First-principles data

We ran r²SCAN with semicore states on an In atom (bonded to 6 O at 2.12 to 2.32 Å) in amorphous InGaZnO4 (cooled at 270 K/ps) (defect-free, quenched sample 7) (remark: such values missed their lab check, which had only other elements; a learned potential made the glass) and found that its quadrupole coupling C_Q of ¹¹⁵In is 227 MHz.